Relaxed structures from a DFT study of Si2H6 adsorbed on Si-terminated CoSi2(111) precovered with 1.3 iPr-amd per nm²

They can include metastable forms and reference structures, such as a clean host or a free molecule. Learned potentials proposed many of the starting structures, and made any amorphous part.

A slab (C16Co48H40N4Si98), relaxed in rev-vdW-DF2 with the first 72 atoms held:
206
Lattice="13.1029 0 0 -6.5515 11.3475 0 0 0 32.5" pbc="T T F"
Si 4.368 0 6
Si 10.919 0 6
Si 1.092 1.891 6
Si 7.643 1.891 6
Si -2.184 3.783 6
Si 4.368 3.783 6
Si 1.092 5.674 6
Si 7.643 5.674 6
Si -2.184 7.565 6
Si 4.368 7.565 6
Si -5.46 9.456 6
Si 1.092 9.456 6
Co 2.184 0 6.772
Co 8.735 0 6.772
Co -1.092 1.891 6.772
Co 5.46 1.891 6.772
Co 2.184 3.783 6.772
Co 8.735 3.783 6.772
Co -1.092 5.674 6.772
Co 5.459 5.674 6.772
Co -4.368 7.565 6.772
Co 2.184 7.565 6.772
Co -1.092 9.456 6.772
Co 5.459 9.456 6.772
Si 0 0 7.544
Si 6.551 0 7.544
Si 3.276 1.891 7.544
Si 9.827 1.891 7.544
Si 0 3.783 7.544
Si 6.551 3.783 7.544
Si -3.276 5.674 7.544
Si 3.276 5.674 7.544
Si 0 7.565 7.544
Si 6.551 7.565 7.544
Si -3.276 9.456 7.544
Si 3.276 9.456 7.544
Si 2.184 0 9.088
Si 8.735 0 9.088
Si -1.092 1.891 9.088
Si 5.46 1.891 9.088
Si 2.184 3.783 9.088
Si 8.735 3.783 9.088
Si -1.092 5.674 9.088
Si 5.459 5.674 9.088
Si -4.368 7.565 9.088
Si 2.184 7.565 9.088
Si -1.092 9.456 9.088
Si 5.459 9.456 9.088
Co 0 0 9.861
Co 6.551 0 9.861
Co 3.276 1.891 9.861
Co 9.827 1.891 9.861
Co 0 3.783 9.861
Co 6.551 3.783 9.861
Co -3.276 5.674 9.861
Co 3.276 5.674 9.861
Co 0 7.565 9.861
Co 6.551 7.565 9.861
Co -3.276 9.456 9.861
Co 3.276 9.456 9.861
Si 4.368 0 10.633
Si 10.919 0 10.633
Si 1.092 1.891 10.633
Si 7.643 1.891 10.633
Si -2.184 3.783 10.633
Si 4.368 3.783 10.633
Si 1.092 5.674 10.633
Si 7.643 5.674 10.633
Si -2.184 7.565 10.633
Si 4.368 7.565 10.633
Si -5.46 9.456 10.633
Si 1.092 9.456 10.633
Si -0.007 0.018 12.19
Si 3.273 1.895 12.183
Si 9.822 1.888 12.182
Si 0.009 3.789 12.182
Si 6.54 3.763 12.191
Si -3.278 5.681 12.177
Si 3.276 5.663 12.181
Si 0.027 7.567 12.191
Si 6.55 7.574 12.18
Si -3.28 9.461 12.181
Si 3.276 9.463 12.183
Si 0.012 11.343 12.182
Co 4.372 0.007 12.924
Co -2.185 3.789 12.908
Co 7.639 5.675 12.918
Co -2.177 7.57 12.92
Co 4.36 7.567 12.924
Co -5.466 9.471 12.932
Co 10.905 0.005 12.954
Co 1.099 1.909 12.954
Co 7.651 1.873 12.957
Co 4.35 3.768 12.974
Co 1.109 5.661 12.96
Co 1.116 9.467 12.976
Si 2.186 0.011 13.712
Si -1.095 1.902 13.697
Si 5.467 1.877 13.731
Si 8.729 3.783 13.685
Si -1.085 5.681 13.689
Si 5.455 5.668 13.67
Si -4.371 7.574 13.695
Si 2.194 7.555 13.737
Si -1.082 9.457 13.674
Si 5.452 9.461 13.714
Si 8.738 0.003 13.798
Si 2.182 3.783 13.799
Si -2.203 3.818 15.19
Si 7.641 5.697 15.221
Si 4.39 7.543 15.221
Si -2.199 7.58 15.223
Si -5.464 9.466 15.24
Si -2.172 11.317 15.22
Si 1.101 1.891 15.26
Si 7.651 1.869 15.278
Si 4.342 3.761 15.293
Si 1.109 5.659 15.281
Si 1.126 9.467 15.294
Si 4.366 11.341 15.261
Co 5.464 5.667 15.944
Co 2.194 0.017 16.026
Co -1.098 1.902 15.989
Co 5.462 1.859 16.048
Co 8.722 3.812 15.984
Co -1.11 5.699 15.988
Co -4.374 7.578 16.004
Co -1.087 9.449 15.95
Co 5.439 9.456 16.029
Co 2.212 7.548 16.057
Co 8.763 0.023 16.193
Co 2.15 3.77 16.195
Si 9.855 2.008 16.61
Si -0.112 3.818 16.612
Si 6.557 3.774 16.632
Si 0.007 7.557 16.642
Si 3.34 1.823 16.743
Si -3.284 5.69 16.67
Si 6.548 7.568 16.656
Si -3.274 9.461 16.657
Si -6.55 11.345 16.654
Si 3.294 5.67 16.766
Si 3.306 9.369 16.753
Si -0.004 11.335 16.762
N 2.686 3 18.069
N 2.605 10.529 18.073
H 0.849 2.062 18.242
H 10.88 0.316 18.253
N 3.749 5.053 18.521
N 0.297 10.641 18.52
C 3.621 3.78 18.805
H 4.336 6.984 18.823
C 1.461 10.111 18.808
H -1.664 11.117 18.821
H 6.458 5.515 18.943
C 1.591 2.437 18.968
H -1.463 8.538 18.954
C 3.63 11.207 18.976
H 8.896 1.618 19.182
H 0.704 4.423 19.184
H 2.55 0.494 19.274
H 4.841 9.412 19.292
H 10.659 4.111 19.367
C 4.391 6.058 19.426
C -0.894 10.601 19.425
H 4.347 2.009 19.731
H 5.522 3.328 19.652
H -3.589 6.262 19.693
H 0.892 8.241 19.655
H 2.623 8.59 19.736
C 9.539 0.971 19.8
C 1.97 1.237 19.842
C 4.464 3.088 19.832
C 0.945 3.54 19.799
C 5.865 5.862 19.8
C 1.633 9.034 19.835
C -1.47 9.233 19.806
C 4.478 10.284 19.858
H 1.034 0.741 20.148
H 6.269 6.841 20.102
H -2.52 9.379 20.103
H 10.33 1.601 20.235
H 0.005 3.161 20.229
H 5.369 10.852 20.172
H 6.367 1.074 20.405
Si 10.124 5.079 20.369
H 2.463 6.371 20.405
H 8.938 0.565 20.63
H 1.593 3.857 20.632
H 6.002 5.172 20.645
C 5.945 0.096 20.671
C 3.52 6.238 20.672
H -0.943 8.779 20.656
H 2.506 1.519 20.76
H 3.96 9.957 20.77
H 4.215 3.38 20.866
H 1.504 9.395 20.869
H -0.107 6.352 21.04
H 5.009 0.251 21.23
H 9.07 4.397 21.189
H 3.86 7.125 21.229
H 0.096 10.934 21.347
H 3.6 5.376 21.35
Si -1.26 5.784 21.805
H -0.739 4.65 22.63
H -1.746 6.845 22.744

A slab (C16Co48H40N4Si98), relaxed in rev-vdW-DF2 with the first 72 atoms held:
206
Lattice="13.1029 0 0 -6.5515 11.3475 0 0 0 32.5" pbc="T T F"
Si 4.368 0 6
Si 10.919 0 6
Si 1.092 1.891 6
Si 7.643 1.891 6
Si -2.184 3.783 6
Si 4.368 3.783 6
Si 1.092 5.674 6
Si 7.643 5.674 6
Si -2.184 7.565 6
Si 4.368 7.565 6
Si -5.46 9.456 6
Si 1.092 9.456 6
Co 2.184 0 6.772
Co 8.735 0 6.772
Co -1.092 1.891 6.772
Co 5.46 1.891 6.772
Co 2.184 3.783 6.772
Co 8.735 3.783 6.772
Co -1.092 5.674 6.772
Co 5.459 5.674 6.772
Co -4.368 7.565 6.772
Co 2.184 7.565 6.772
Co -1.092 9.456 6.772
Co 5.459 9.456 6.772
Si 0 0 7.544
Si 6.551 0 7.544
Si 3.276 1.891 7.544
Si 9.827 1.891 7.544
Si 0 3.783 7.544
Si 6.551 3.783 7.544
Si -3.276 5.674 7.544
Si 3.276 5.674 7.544
Si 0 7.565 7.544
Si 6.551 7.565 7.544
Si -3.276 9.456 7.544
Si 3.276 9.456 7.544
Si 2.184 0 9.088
Si 8.735 0 9.088
Si -1.092 1.891 9.088
Si 5.46 1.891 9.088
Si 2.184 3.783 9.088
Si 8.735 3.783 9.088
Si -1.092 5.674 9.088
Si 5.459 5.674 9.088
Si -4.368 7.565 9.088
Si 2.184 7.565 9.088
Si -1.092 9.456 9.088
Si 5.459 9.456 9.088
Co 0 0 9.861
Co 6.551 0 9.861
Co 3.276 1.891 9.861
Co 9.827 1.891 9.861
Co 0 3.783 9.861
Co 6.551 3.783 9.861
Co -3.276 5.674 9.861
Co 3.276 5.674 9.861
Co 0 7.565 9.861
Co 6.551 7.565 9.861
Co -3.276 9.456 9.861
Co 3.276 9.456 9.861
Si 4.368 0 10.633
Si 10.919 0 10.633
Si 1.092 1.891 10.633
Si 7.643 1.891 10.633
Si -2.184 3.783 10.633
Si 4.368 3.783 10.633
Si 1.092 5.674 10.633
Si 7.643 5.674 10.633
Si -2.184 7.565 10.633
Si 4.368 7.565 10.633
Si -5.46 9.456 10.633
Si 1.092 9.456 10.633
Si -0.003 0.005 12.17
Si 3.243 1.886 12.185
Si 9.829 1.898 12.176
Si 0.014 3.809 12.185
Si 6.546 3.779 12.176
Si 9.838 5.649 12.185
Si 3.271 5.678 12.17
Si 0.002 7.571 12.176
Si 6.518 7.56 12.185
Si -3.281 9.452 12.176
Si 3.289 9.482 12.184
Si 0.011 11.322 12.185
Co 7.64 1.886 12.916
Co 4.356 3.779 12.925
Co 7.643 5.672 12.919
Co -2.187 7.559 12.917
Co 7.633 9.452 12.924
Co -2.183 11.345 12.919
Co 10.935 0.041 12.97
Co 1.05 1.898 12.975
Co -2.159 3.755 12.971
Co 1.107 5.715 12.972
Co 4.324 7.571 12.976
Co 1.117 9.427 12.971
Si 8.738 0.004 13.695
Si 5.452 1.884 13.689
Si 2.182 3.792 13.678
Si 8.733 3.776 13.694
Si -1.089 5.677 13.699
Si 5.451 5.668 13.675
Si 8.728 7.558 13.689
Si -1.094 9.449 13.694
Si 5.458 9.465 13.674
Si -4.376 11.342 13.673
Si -1.087 1.898 13.837
Si 2.187 7.571 13.839
Si 7.61 1.885 15.206
Si 4.375 3.756 15.24
Si 7.647 5.66 15.224
Si -2.216 7.558 15.208
Si 7.653 9.429 15.239
Si -2.179 11.333 15.224
Si 10.962 0.048 15.282
Si 1.056 1.86 15.303
Si 10.924 3.758 15.281
Si 1.135 5.723 15.286
Si 4.329 7.532 15.305
Si 1.095 9.431 15.282
Co 5.462 9.437 15.946
Co -4.365 11.323 15.949
Co 5.457 1.87 15.999
Co 2.187 3.765 15.952
Co 8.736 3.773 15.994
Co 5.46 5.649 15.951
Co -1.096 5.662 15.994
Co 8.733 7.544 15.999
Co -1.091 9.446 15.996
Co 2.18 11.336 15.988
Co 12.004 1.89 16.393
Co 2.175 7.565 16.403
Si 3.276 1.862 16.637
Si 9.707 1.873 16.623
Si 0.071 3.858 16.6
Si -0.121 7.547 16.632
Si 6.552 7.535 16.635
Si 3.347 9.532 16.595
Si 6.542 0.005 16.678
Si 6.561 3.766 16.658
Si 9.818 5.679 16.681
Si -3.267 9.44 16.659
Si 6.581 11.277 16.743
Si 3.303 5.604 16.756
H 10.936 3.701 18.218
H 1.125 9.395 18.226
N -1.084 1.978 18.435
H 4.375 3.918 18.372
N 2.193 7.661 18.448
H -5.481 9.569 18.358
N 3.335 5.659 18.567
N -6.493 11.326 18.553
C 11.299 3.119 19.079
C 1.488 8.816 19.088
C -0.494 1.044 19.174
C 4.012 4.514 19.23
C 2.787 6.729 19.186
C -5.848 10.164 19.215
H 2.206 3.32 19.33
H 0 4.33 19.325
H 5.408 9.034 19.274
H 3.285 10.043 19.296
H 9.552 1.831 19.368
H 5.876 5.607 19.444
H -0.326 7.619 19.354
H -3.97 11.224 19.483
C 10.029 2.704 19.842
H 9.303 3.53 19.8
C -0.932 4.104 19.868
C 0.22 8.429 19.865
C 6.261 9.247 19.936
H -0.451 9.302 19.899
C 2.376 9.797 19.866
C 3.055 3.579 19.98
C 5.272 4.887 20.018
H -1.484 5.054 19.959
C -4.594 10.5 20.029
H 1.813 10.736 19.995
H 8.781 6.251 20.078
H 3.59 2.648 20.227
H 5.881 3.979 20.159
H 6.758 8.291 20.163
H -4.001 9.581 20.158
C -0.358 1.161 20.671
C 2.934 6.85 20.682
H 0.587 1.675 20.909
H 10.204 2.466 20.902
H -0.674 3.764 20.881
H 2.666 3.999 20.919
H 3.884 7.359 20.912
H 0.408 8.113 20.901
H 2.672 9.439 20.861
H 5.882 9.657 20.884
H 5.063 5.306 21.011
H -4.812 10.898 21.03
H 12.771 0.178 21.145
H 11.929 1.73 21.113
H 2.125 7.425 21.129
H 2.958 5.869 21.159
Si 8.707 6.2 21.571
H 8.61 4.777 22.015
H 7.47 6.908 22.023
H -2.368 8.621 22.083
H -1.278 6.462 22.259
Si -2.53 7.217 22.564
H -2.707 7.245 24.048

A slab (C16Co48H40N4Si98), relaxed in rev-vdW-DF2 with the first 72 atoms held:
206
Lattice="13.1029 0 0 -6.5515 11.3475 0 0 0 32.5" pbc="T T F"
Si 4.368 0 6
Si 10.919 0 6
Si 1.092 1.891 6
Si 7.643 1.891 6
Si -2.184 3.783 6
Si 4.368 3.783 6
Si 1.092 5.674 6
Si 7.643 5.674 6
Si -2.184 7.565 6
Si 4.368 7.565 6
Si -5.46 9.456 6
Si 1.092 9.456 6
Co 2.184 0 6.772
Co 8.735 0 6.772
Co -1.092 1.891 6.772
Co 5.46 1.891 6.772
Co 2.184 3.783 6.772
Co 8.735 3.783 6.772
Co -1.092 5.674 6.772
Co 5.459 5.674 6.772
Co -4.368 7.565 6.772
Co 2.184 7.565 6.772
Co -1.092 9.456 6.772
Co 5.459 9.456 6.772
Si 0 0 7.544
Si 6.551 0 7.544
Si 3.276 1.891 7.544
Si 9.827 1.891 7.544
Si 0 3.783 7.544
Si 6.551 3.783 7.544
Si -3.276 5.674 7.544
Si 3.276 5.674 7.544
Si 0 7.565 7.544
Si 6.551 7.565 7.544
Si -3.276 9.456 7.544
Si 3.276 9.456 7.544
Si 2.184 0 9.088
Si 8.735 0 9.088
Si -1.092 1.891 9.088
Si 5.46 1.891 9.088
Si 2.184 3.783 9.088
Si 8.735 3.783 9.088
Si -1.092 5.674 9.088
Si 5.459 5.674 9.088
Si -4.368 7.565 9.088
Si 2.184 7.565 9.088
Si -1.092 9.456 9.088
Si 5.459 9.456 9.088
Co 0 0 9.861
Co 6.551 0 9.861
Co 3.276 1.891 9.861
Co 9.827 1.891 9.861
Co 0 3.783 9.861
Co 6.551 3.783 9.861
Co -3.276 5.674 9.861
Co 3.276 5.674 9.861
Co 0 7.565 9.861
Co 6.551 7.565 9.861
Co -3.276 9.456 9.861
Co 3.276 9.456 9.861
Si 4.368 0 10.633
Si 10.919 0 10.633
Si 1.092 1.891 10.633
Si 7.643 1.891 10.633
Si -2.184 3.783 10.633
Si 4.368 3.783 10.633
Si 1.092 5.674 10.633
Si 7.643 5.674 10.633
Si -2.184 7.565 10.633
Si 4.368 7.565 10.633
Si -5.46 9.456 10.633
Si 1.092 9.456 10.633
Si 3.274 1.886 12.181
Si 9.851 1.889 12.188
Si -0.005 3.793 12.181
Si 6.548 3.775 12.177
Si -3.272 5.67 12.183
Si 3.262 5.694 12.189
Si -0.006 7.562 12.181
Si 6.545 7.567 12.183
Si -3.282 9.444 12.189
Si 3.286 9.457 12.181
Si -0.002 11.343 12.181
Si 6.551 11.341 12.181
Co 1.082 1.893 12.922
Co 7.65 1.887 12.924
Co 4.362 3.785 12.923
Co 7.639 5.666 12.911
Co 1.098 9.448 12.923
Co 7.631 9.453 12.949
Co -2.187 11.339 12.931
Co -2.172 3.798 12.959
Co 1.072 5.688 12.975
Co -2.179 7.552 12.952
Co 4.374 7.583 12.961
Co 4.39 11.337 12.975
Si -1.084 1.905 13.728
Si 5.457 1.885 13.701
Si 2.179 3.791 13.676
Si 8.739 3.776 13.693
Si 5.451 5.674 13.693
Si 2.191 7.578 13.734
Si 8.729 7.554 13.695
Si -1.089 9.449 13.709
Si -4.374 11.346 13.703
Si 2.194 11.346 13.679
Si -1.097 5.676 13.797
Si 5.465 9.453 13.795
Si 1.112 1.914 15.216
Si 7.625 1.874 15.229
Si 4.364 3.758 15.228
Si 7.619 5.634 15.194
Si 1.1 9.483 15.219
Si -2.185 11.339 15.239
Si -2.175 3.796 15.278
Si 1.061 5.693 15.293
Si -2.178 7.567 15.256
Si 4.375 7.582 15.281
Si -5.457 9.461 15.252
Si 4.398 11.331 15.291
Co 2.164 0 16.014
Co -1.072 1.906 16.043
Co 5.452 1.877 16.014
Co 2.183 3.786 15.952
Co 8.713 3.752 15.995
Co 5.444 5.641 15.994
Co 8.728 7.553 15.987
Co -1.081 9.436 16.024
Co 2.187 11.345 15.957
Co 2.183 7.59 16.051
Co -1.135 5.688 16.189
Co 5.5 9.428 16.186
Si 9.829 1.892 16.647
Si 9.708 5.638 16.606
Si 3.275 5.678 16.643
Si 6.58 7.446 16.613
Si -3.272 9.462 16.642
Si 0.026 0.092 16.73
Si 3.271 1.889 16.655
Si 0.004 3.786 16.75
Si 6.542 3.766 16.699
Si 0.001 11.341 16.662
Si 0.06 7.63 16.752
Si 3.283 9.461 16.751
N -0.614 6.446 18.069
N 5.907 10.279 18.061
H -2.446 7.397 18.236
H 7.665 9.2 18.222
N 0.413 4.377 18.517
N 3.605 10.103 18.517
H 0.931 2.43 18.824
C 0.302 5.65 18.81
H 1.668 9.553 18.833
C 4.758 10.656 18.806
H 8.327 0.779 19.009
H 3.09 3.84 18.966
C -1.711 7.014 18.965
C 6.974 9.653 18.953
H 1.581 0.145 19.212
H -2.61 5.03 19.177
H 5.746 7.871 19.218
H -0.737 8.947 19.278
C 1.009 3.354 19.428
C 2.429 10.083 19.437
H 7.324 5.238 19.54
H 12.433 0.849 19.744
H 10.69 1.142 19.692
H 2.202 6.058 19.68
H 1.055 7.402 19.749
C 11.459 0.373 19.849
C 2.481 3.506 19.817
C -2.375 5.915 19.79
C 1.148 6.321 19.848
C -1.324 8.208 19.844
C 6.387 8.541 19.812
C -5.286 10.615 19.797
C 8.365 0.073 19.851
H 5.585 1.893 19.872
H 4.93 5.58 19.893
H 2.851 2.515 20.123
H -4.364 10.083 20.086
H -3.322 6.294 20.204
H 7.209 7.941 20.233
H -2.256 8.711 20.15
H 0.776 11.23 20.166
H -0.935 3.086 20.389
H 3.195 8.257 20.361
Si 6.184 5.016 20.477
H -1.74 5.601 20.634
H 8.886 0.538 20.699
C 0.121 3.201 20.666
H 2.627 4.19 20.666
H 5.797 8.937 20.654
C 2.764 9.222 20.659
H -5.785 10.933 20.724
H -0.791 7.92 20.761
H 0.881 6.033 20.878
H 4.807 11.338 20.878
Si 5.925 2.758 21.04
H 0.44 2.314 21.235
H 1.846 9.04 21.239
H 0.212 4.067 21.337
H 3.475 9.73 21.326
H 7.192 2.268 21.667
H 6.469 5.757 21.752
H 4.846 2.625 22.07

A slab (C16Co48H40N4Si98), relaxed in rev-vdW-DF2 with the first 72 atoms held:
206
Lattice="13.1029 0 0 -6.5515 11.3475 0 0 0 32.5" pbc="T T F"
Si 4.368 0 6
Si 10.919 0 6
Si 1.092 1.891 6
Si 7.643 1.891 6
Si -2.184 3.783 6
Si 4.368 3.783 6
Si 1.092 5.674 6
Si 7.643 5.674 6
Si -2.184 7.565 6
Si 4.368 7.565 6
Si -5.46 9.456 6
Si 1.092 9.456 6
Co 2.184 0 6.772
Co 8.735 0 6.772
Co -1.092 1.891 6.772
Co 5.46 1.891 6.772
Co 2.184 3.783 6.772
Co 8.735 3.783 6.772
Co -1.092 5.674 6.772
Co 5.459 5.674 6.772
Co -4.368 7.565 6.772
Co 2.184 7.565 6.772
Co -1.092 9.456 6.772
Co 5.459 9.456 6.772
Si 0 0 7.544
Si 6.551 0 7.544
Si 3.276 1.891 7.544
Si 9.827 1.891 7.544
Si 0 3.783 7.544
Si 6.551 3.783 7.544
Si -3.276 5.674 7.544
Si 3.276 5.674 7.544
Si 0 7.565 7.544
Si 6.551 7.565 7.544
Si -3.276 9.456 7.544
Si 3.276 9.456 7.544
Si 2.184 0 9.088
Si 8.735 0 9.088
Si -1.092 1.891 9.088
Si 5.46 1.891 9.088
Si 2.184 3.783 9.088
Si 8.735 3.783 9.088
Si -1.092 5.674 9.088
Si 5.459 5.674 9.088
Si -4.368 7.565 9.088
Si 2.184 7.565 9.088
Si -1.092 9.456 9.088
Si 5.459 9.456 9.088
Co 0 0 9.861
Co 6.551 0 9.861
Co 3.276 1.891 9.861
Co 9.827 1.891 9.861
Co 0 3.783 9.861
Co 6.551 3.783 9.861
Co -3.276 5.674 9.861
Co 3.276 5.674 9.861
Co 0 7.565 9.861
Co 6.551 7.565 9.861
Co -3.276 9.456 9.861
Co 3.276 9.456 9.861
Si 4.368 0 10.633
Si 10.919 0 10.633
Si 1.092 1.891 10.633
Si 7.643 1.891 10.633
Si -2.184 3.783 10.633
Si 4.368 3.783 10.633
Si 1.092 5.674 10.633
Si 7.643 5.674 10.633
Si -2.184 7.565 10.633
Si 4.368 7.565 10.633
Si -5.46 9.456 10.633
Si 1.092 9.456 10.633
Si -0.004 0.005 12.17
Si 3.243 1.886 12.185
Si 9.829 1.898 12.176
Si 0.014 3.809 12.185
Si 6.545 3.779 12.176
Si 9.838 5.649 12.185
Si 3.271 5.678 12.171
Si 0.002 7.57 12.176
Si 6.518 7.56 12.185
Si -3.281 9.452 12.176
Si 3.289 9.482 12.184
Si 0.011 11.322 12.185
Co 7.64 1.886 12.916
Co 4.356 3.779 12.925
Co 7.643 5.672 12.919
Co -2.187 7.559 12.917
Co 7.632 9.452 12.924
Co -2.184 11.345 12.919
Co 10.934 0.041 12.97
Co 1.05 1.899 12.975
Co -2.159 3.755 12.971
Co 1.107 5.715 12.972
Co 4.324 7.571 12.976
Co 1.117 9.427 12.971
Si 8.738 0.004 13.695
Si 5.451 1.884 13.689
Si 2.182 3.792 13.679
Si 8.733 3.776 13.693
Si -1.09 5.677 13.699
Si 5.451 5.668 13.675
Si 8.728 7.558 13.689
Si -1.094 9.449 13.694
Si 5.458 9.465 13.675
Si -4.376 11.342 13.673
Si -1.088 1.897 13.837
Si 2.187 7.571 13.839
Si 7.61 1.885 15.206
Si 4.375 3.757 15.24
Si 7.646 5.66 15.224
Si -2.217 7.558 15.208
Si 7.652 9.43 15.239
Si -2.18 11.334 15.224
Si 10.962 0.047 15.282
Si 1.056 1.861 15.304
Si 10.923 3.758 15.281
Si 1.135 5.723 15.287
Si 4.328 7.532 15.306
Si 1.095 9.431 15.282
Co 5.462 9.437 15.947
Co -4.365 11.324 15.948
Co 5.457 1.871 15.999
Co 2.187 3.766 15.954
Co 8.736 3.773 15.994
Co 5.46 5.649 15.951
Co -1.096 5.662 15.994
Co 8.732 7.544 15.999
Co -1.091 9.446 15.996
Co 2.18 11.336 15.989
Co 12.003 1.888 16.393
Co 2.174 7.565 16.403
Si 3.276 1.863 16.637
Si 9.706 1.873 16.623
Si 0.071 3.858 16.6
Si -0.122 7.547 16.631
Si 6.552 7.535 16.636
Si 3.347 9.532 16.596
Si 6.542 0.006 16.678
Si 6.561 3.766 16.657
Si 9.817 5.678 16.68
Si -3.267 9.44 16.658
Si 6.581 11.276 16.745
Si 3.304 5.605 16.758
H 10.943 3.705 18.217
H 1.13 9.402 18.221
N -1.091 1.973 18.435
H 4.392 3.932 18.379
N 2.186 7.661 18.448
H -5.447 9.589 18.364
N 3.333 5.662 18.57
N -6.494 11.325 18.555
C -1.802 3.12 19.078
C 1.485 8.819 19.085
C -0.498 1.042 19.174
C 4.022 4.526 19.236
C 2.779 6.73 19.188
C -5.819 10.181 19.22
H 2.231 3.309 19.334
H 0.035 4.28 19.336
H -0.334 7.629 19.347
H 5.463 9.011 19.305
H 3.298 10.021 19.31
H 9.533 1.862 19.361
H 5.875 5.64 19.449
H -3.981 11.312 19.465
C 10.028 2.72 19.842
H 9.317 3.561 19.815
C -0.914 4.095 19.864
H -1.435 5.064 19.922
C 0.21 8.442 19.856
H -0.461 9.316 19.878
C 2.376 9.793 19.869
C 3.075 3.581 19.986
C 5.278 4.914 20.023
C 6.318 9.246 19.956
C -4.567 10.562 20.018
H 1.827 10.741 19.984
H -3.197 7.11 20.058
H -3.935 9.667 20.132
H 3.621 2.657 20.236
H 5.897 4.014 20.168
H 6.838 8.303 20.185
C -0.363 1.163 20.671
C 2.913 6.849 20.685
H 0.574 1.69 20.91
H 10.203 2.467 20.899
H -0.687 3.767 20.888
H 2.678 3.998 20.924
H 3.853 7.372 20.925
H 0.395 8.136 20.895
H 2.652 9.436 20.87
H 5.939 9.654 20.906
H 5.063 5.334 21.015
H -4.786 10.946 21.023
H 12.778 0.181 21.146
H 11.915 1.721 21.112
H 2.091 7.41 21.127
H 2.947 5.867 21.159
H 9.029 5.323 21.463
Si -3.562 6.726 21.456
H 8.446 7.621 21.94
H -0.575 6.108 22.479
Si -1.744 6.925 22.925
H -1.308 8.349 23.032
H -2.145 6.457 24.287
